Calculated properties

At the GAM level, the (10$\bar{1}$0) facet of ordered SrNi$_2$Ge$_{0.5}$Si$_{0.5}$ (P$\bar{3}$m1) (slab thickness = 7.0 Å) shows a work function of 3.22 eV. According to HSE06+D3(BJ), Sn3Ge2Se10 (C2/m) (remark: doubtful: it includes the strain energy of another functional's geometry) has a formation energy of -0.32 eV per atom. At the PBEsol level, the (100) surface of InGaAl3P5 (Imm2) (5.9 Å film) shows an ionization potential of 5.45 eV. According to r2SCAN+SOC, a neutral Hf-on-Ge antisite in HfIrGe (P63mc) (36-atom cell) has a density of states within about 0.4 eV of the Fermi level of 0.474 states/eV per atom. At the MACE-MPA-0 (machine-learned potential) level, ordered Al$_{0.25}$Ga$_{0.75}$As$_{0.75}$Sb$_{0.25}$ (Cm) shows a formation energy of -0.31 eV per atom. According to r2SCAN, a Sc dopant on a Te site in alpha-O$_2$Te (P4$_1$2$_1$2) (1 out of 16) has a lattice constant a of 4.867 Å, a lattice constant c of 7.521 Å, a mean distance from the doped site to its 4 nearest neighbours of 2.036 Å and a change in volume per atom of -1.435 %. At the r2SCAN level, GeVY (P4/nmm) shows a spin polarisation near the Fermi level of 38.76 % and a largest spin moment on one atom of 0.265 μB. At the SevenNet-0 (machine-learned potential) level, ordered NbW$_{0.5}$Mo$_{0.5}$ (Fm$\bar{3}$m) shows a bulk modulus of 236 GPa. At the HSE06 level, In$_5$La$_6$Zn (Cmmm) shows a density of states within about 0.4 eV of the Fermi level of 0.489 states/eV per atom. According to r2SCAN, the (010) facet of Al$_2$HfIr (Cmcm) (slab thickness = 4.8 Å) has a mean distance to the nearest neighbour of 2.620 Å, a distance between the film's outermost nuclei of 2.640 Å and a shortest distance between two atoms of 2.568 Å. At the LDA level, the (100) facet of Br$_5$Cs$_2$MoO (I4mm) (slab thickness = 11.2 Å) shows an ionization potential of 5.30 eV. According to HSE06, a Sb dopant on a Si site in anticotunnite Mg$_2$Si (1 out of 16) has a density of states within about 0.4 eV of the Fermi level of 0.126 states/eV per atom. At the DD-RSH-CAM level, Sn substituting for As in ScAsS3 (Pnma) (1 in 8) shows a net spin moment of the cell of 1 μB and a largest spin moment on one atom of 0.282 μB. According to PBEsol, V substituting for Si in AgCuCdSiTe4 (I-4) (1 in 5) has a net spin moment of the cell of 1 μB and a largest spin moment on one atom of 1.249 μB. At the PBEsol level, a Mn dopant on a Cr site in CrPt$_5$ (Amm2) (1 out of 6) shows a lattice constant a of 4.538 Å, a lattice constant b of 8.203 Å, a lattice constant c of 4.736 Å, a mean distance from the doped site to its 12 nearest neighbours of 2.755 Å and a change in volume per atom of 0.130 %. At the v2-sregTM level, the (10$\bar{1}$0) facet of Bi$_2$Hg (P$\bar{3}$m1) (slab thickness = 7.8 Å) shows a work function of 4.18 eV. At the PBEsol level, an Au dopant on a Cr site in L12 CrPt$_3$ (25% Au substitution) shows a density of states within about 0.4 eV of the Fermi level of 1.143 states/eV per atom, a spin polarisation near the Fermi level of 45.64 %, a net spin moment of the cell of 6.901 μB and a largest spin moment on one atom of 2.522 μB. According to LDA, a Te dopant on an In site in In$_2$S$_3$ (R$\bar{3}$c) (1 out of 16) has a theoretical widest gap near the Fermi level of 0.680 eV and a theoretical gap between filled and empty levels of 0.000 eV. In the lab, undoped In2S3 (β, I41/amd) shows a band gap of 2.0 eV. According to PBEsol, Pt5Te (C2/m) has a density of 18.92 g/cm³, a mean distance to the nearest neighbour of 2.785 Å, a lattice constant a of 8.969 Å, a lattice constant b of 4.043 Å, a lattice constant c of 5.648 Å and a β of the conventional cell of 109.1 °. According to r2SCAN, the (100) surface of MgAg2GeS4 (I-4) (14.1 Å film) has an electron affinity of 4.72 eV. At the HSE06 level, BaCuGe3 (Fmm2) shows a density of states within about 0.4 eV of the Fermi level of 0.194 states/eV per atom. According to PBEsol+DMFT, a neutral Ni vacancy in CoFe$_5$MnNi (Immm) (32 atoms per supercell) has a largest lasting moment of a d shell in the paramagnet of 2.885 μB and a largest instantaneous moment of a d shell of 3.252 μB. According to PBEsol, the (010) surface of Co6Ga5Ge (Cmmm) (12.1 Å film) has a work function of 4.88 eV. According to SevenNet-l3i5 (machine-learned potential), Hf2Ti2Ni4SiGe3 (Cm) has a bulk modulus of 150 GPa.